DFT results

Q: What does PBEsol on HSE06 geometries give for interstitial Rh in wurtzite GaN in P63mc (charge +2, spin 1/2, about Cs symmetry, nucleus: Ga with 4 N at 1.93 to 2.01 Å, 4.14 Å from the atom with the most spin, mean of 2 alike)?
A: The ⁶⁹Ga nuclear quadrupole coupling eQV_zz/h is 25.6 MHz and the Voronoi spin population of the atom is 0.004 electrons.